Within ωB97X-D3(BJ), the exchange reaction GaH₂F(g) + BH₃(g) → GaH₃(g) + BH₂F(g) is found to have a d(Ga–H) of the new bond in the first product of 1.57 Å, a first-product Mayer bond order for the newly created Ga–H bond of 0.96, a Hirshfeld charge of Ga in the first product of 0.40 e, a length of the new boron–fluorine bond in the second reaction product of 1.32 Å, a B-F Mayer BO (bond formed, product 2) of 1.21 and a q(B) (Hirshfeld, second product) of 0.26 e.